First-principles data

Task: estimate the DFT (PBEsol) result for TaCrMo$_2$N$_4$ (P$\bar{6}$m2, #187) (under uniaxial strain of -1.5% in the [11$\bar{2}$0] direction).
Answer: mean transverse strain ε$_{trans}$ 0.344 %

Q: What does DFT (PBEsol) give for Cd6S3SeTe2 (P3m1) (+1.5% uniaxial strain along [11-20])?
A: The mean transverse strain ε$_{trans}$ is -0.564 %.

Q: What does DFT (r2SCAN) give for Ba2PbSnO6 (P4/mmm) (+0.5% uniaxial strain along [110])?
A: The mean transverse strain ε$_{trans}$ is -0.112 %.

Task: estimate the DFT (PBE) result for 8H-SiC (P63mc) (+1.5% uniaxial strain along [11-20]).
Answer: mean transverse strain ε$_{trans}$ -0.219 %

Task: estimate the DFT (PBEsol) result for InCuO (P2/c) (+4.5% uniaxial strain along [100]) (remark: doubtful).
Answer: mean transverse strain ε$_{trans}$ -2.080 %

Task: estimate the rev-vdW-DF2 result for ScGe2SbTe5 (P3m1) (+0.5% uniaxial strain along [1-100]).
Answer: mean transverse strain ε$_{trans}$ -0.140 %

Q: What does DFT (PBEsol) give for ordered LiTa$_{0.5}$Nb$_{0.5}$S$_3$ (R$\bar{3}$, #148) (under uniaxial strain of -1.5% in the [0001] direction)?
A: The mean transverse strain ε$_{trans}$ is 0.546 %.

Task: estimate the DFT-LDA result for DyY (P-6m2) (+1.6% uniaxial strain along [0001]).
Answer: mean transverse strain ε$_{trans}$ -0.355 %

Q: What does DFT (PBE) give for KCo$_2$Hg$_9$ (P6/mmm, #191) (under uniaxial strain of +1% in the [1$\bar{1}$00] direction)?
A: The mean transverse strain ε$_{trans}$ is -0.411 %.

Task: estimate the DFT (PBE) result for Ir$_6$Pt (R$\bar{3}$m, #166) (under uniaxial strain of +1% in the [0001] direction).
Answer: mean transverse strain ε$_{trans}$ -0.222 %

Q: What does DFT (PBEsol) give for CuPt-ordered Ga$_{0.5}$Al$_{0.5}$As (R3m, #160) (under uniaxial strain of -1.5% in the [0001] direction)?
A: The mean transverse strain ε$_{trans}$ is 0.322 %.

Task: estimate the DFT (PBEsol) result for Co$_3$Pd (P$\bar{3}$m1, #164) (under uniaxial strain of -1.5% in the [0001] direction).
Answer: mean transverse strain ε$_{trans}$ 0.397 %